- bismuth oxyselenide (Bi₂O₂Se) in I4/mmm: PBE+D3(BJ) bulk modulus B_0 83 GPa
- ordered Cd₀.₅Zn₀.₅S₀.₂₅Se₀.₇₅ in Pm: Stillinger-Weber (force field) bulk modulus B_0 65 GPa